Simulation summary

non-crystalline In-Ga oxide of metal composition In:Ga = 1:5, Ga atom (bonded to 4 O; to 5 O without the defect; 2.16 Å from the defect) at an O vacancy holding one H (charge +1; as H on metal; the missing O was bonded to 3 Ga; nearest metals Ga at 1.8 Å, Ga at 1.9 Å, Ga at 2.2 Å, Ga at 3.6 Å and Ga at 3.8 Å) by r²SCAN (remark: not checked against measurements; a learned potential made the glass; without the cell's charged background, about 0.2 eV higher per unit of positive charge; with the core hole its sign may differ) => ΔEB(Ga 1s, initial state) with respect to the pristine-film Ga average 0.34 eV, change in the atom's initial-state Ga 1s binding energy on introducing the defect 0.52 eV
non-crystalline In-Ga oxide of metal composition In:Ga = 1:2, Ga atom (bonded to 4 O; 2.47 Å from the defect) at interstitial H (charge -1; as a hydroxyl; nearest metals Ga at 2.4 Å, Ga at 2.4 Å, Ga at 2.5 Å, Ga at 2.7 Å and In at 2.9 Å) by r²SCAN (remark: not checked against measurements; a learned potential made the glass; metals trap two of the electrons, and in HSE06 such forms are almost never as stable as charge +1; includes a lasting rearrangement of the glass; without the cell's charged background, about 0.2 eV higher per unit of positive charge; with the core hole its sign may differ) => ΔEB(Ga 1s, initial state) with respect to the pristine-film Ga average 0.13 eV, change in the atom's initial-state Ga 1s binding energy on introducing the defect 0.30 eV
amorphous Ga-Zn oxide (Ga:Zn = 5:1), Ga atom (bonded to 4 O; 2.87 Å from the defect) at interstitial H (charge +1; as a hydroxyl; nearest metals Ga at 2.4 Å, Ga at 2.4 Å, Ga at 2.5 Å, Ga at 2.9 Å and Zn at 3.1 Å) by r²SCAN (remark: not checked against measurements; a learned potential made the glass; without the cell's charged background, about 0.2 eV higher per unit of positive charge; with the core hole its sign may differ) => ΔEB(Ga 1s, initial state) with respect to the pristine-film Ga average 0.22 eV, change in the atom's initial-state Ga 1s binding energy on introducing the defect 0.08 eV
amorphous Ga2O3, Ga atom (bonded to 4 O; 3.26 Å from the defect) at an O vacancy holding two H (charge +2; as one H on metal and a hydroxyl; the missing O was bonded to 3 Ga; nearest metals Ga at 1.8 Å, Ga at 1.8 Å, Ga at 2.3 Å, Ga at 2.9 Å and Ga at 3.3 Å) by r²SCAN (remark: not checked against measurements; a learned potential made the glass; without the cell's charged background, about 0.2 eV higher per unit of positive charge; with the core hole its sign may differ) => ΔEB(Ga 1s, initial state) with respect to the pristine-film Ga average 0.42 eV, change in the atom's initial-state Ga 1s binding energy on introducing the defect -0.02 eV